Calculations on neutral antisite scandium on the yttrium sublattice (ScY) (site 1 of 2) in Al1 N4 Sc1 Y2 [I-4, tetragonal] (simulation box of 40 atoms) with DD-r2SCANH yield a calculated widest gap near the Fermi level of 3.738 eV and a calculated gap between filled and empty levels of 3.738 eV.
With DFT-HSE06, we obtain for a bismuth atom occupying a tin lattice site (BiSn) in Ge3 Si2 Sn1 [Cc, monoclinic] (substitution level 1/6) a calculated widest gap near the Fermi level of 0.535 eV and a calculated gap between filled and empty levels of 0.000 eV.
Calculations on a neutral Bi vacancy (site 2 of 5) in Bi5SbS4Te5 [P1] (30-atom cell) with HSE06+D3(BJ) yield a calculated widest gap near the Fermi level of 0.831 eV and a calculated gap between filled and empty levels of 0.000 eV.
Calculations on a selenium atom occupying an arsenic lattice site (SeAs) (8-fold site) in As5 Nb4 Rh5 [I-4, tetragonal] (substitution level 1/15) with LMBJ yield a calculated widest gap near the Fermi level of 0.884 eV and a calculated gap between filled and empty levels of 0.000 eV.
With DFT-HSE06, we obtain for neutral antisite bromine on the iodine sublattice (BrI) in Br3 Cu2 Hg1 I1 [P1, triclinic] (simulation box of 35 atoms) a calculated widest gap near the Fermi level of 1.563 eV and a calculated gap between filled and empty levels of 1.563 eV.
Calculations on a neutral magnesium vacancy (VMg) in Cd2 Mg1 Se1 Te2 [C2, monoclinic] (simulation box of 24 atoms) with DFT-HSE06 yield a calculated widest gap near the Fermi level of 1.250 eV and a calculated gap between filled and empty levels of 0.000 eV.
With DFT-HSE06, we obtain for a gallium atom occupying a cadmium lattice site (GaCd) (site 2 of 2) in Cd3 Pb4 Se1 Te6 [P-1, triclinic] (substitution level 1/6) a calculated widest gap near the Fermi level of 0.283 eV and a calculated gap between filled and empty levels of 0.000 eV.
With DFT-HSE06, we obtain for a nitrogen atom occupying an oxygen lattice site (NO) (site 2 of 4) in O4 S1 Te1 [Cc, monoclinic] (substitution level 1/16) a calculated widest gap near the Fermi level of 2.086 eV, a calculated gap between filled and empty levels of 2.086 eV, a net spin moment of the cell of 1 μB and a largest spin moment on one atom of 0.177 μB.
Calculations on the neutral calcium self-interstitial (Ca_{i}) in Ca1 In2 O6 Sn1 [R3, rhombohedral] (simulation box of 30 atoms) with DD-r2SCANH (remark: doubtful) yield a calculated widest gap near the Fermi level of 1.739 eV.
Calculations on a neutral boron vacancy (VB) in barium bismuth oxyborate [P-1, triclinic] (simulation box of 28 atoms) with DFT-PBEsol (remark: doubtful) yield a calculated widest gap near the Fermi level of 1.655 eV.
Calculations on cobalt(II) chromate [C2/c, monoclinic] with DFT-HSE06 yield a calculated widest gap near the Fermi level of 2.685 eV, a calculated gap between filled and empty levels of 2.685 eV and a largest spin moment on one atom of 2.686 μB.
Calculations on SnGe2Si3N8 [Imm2] with r2SCAN+rVV10 yield a calculated widest gap near the Fermi level of 2.761 eV and a calculated gap between filled and empty levels of 2.761 eV.
Calculations on the neutral aluminum self-interstitial (Al_{i}) in Al1 As3 In3 P1 [Pm, monoclinic] (simulation box of 32 atoms) with DFT-r2SCAN yield a calculated widest gap near the Fermi level of 0.639 eV and a calculated gap between filled and empty levels of 0.000 eV.
With DFT-HSE06, we obtain for Cr1 H5 Rb2 [P4/mmm, tetragonal] (remark: not the ground state) a calculated widest gap near the Fermi level of 3.207 eV, a calculated gap between filled and empty levels of 3.207 eV and a largest spin moment on one atom of 2.408 μB.
With DFT-HSE06, we obtain for Sn substituting for Pb in Na2PbI4 [Cmmm] (1 in 4) a calculated widest gap near the Fermi level of 3.163 eV and a calculated gap between filled and empty levels of 3.163 eV.
With DFT-HSE06, we obtain for Ag substituting for Hg (site 2 of 4) in BeHg2Te3 [P1] (1 in 8) a calculated widest gap near the Fermi level of 0.784 eV and a calculated gap between filled and empty levels of 0.000 eV.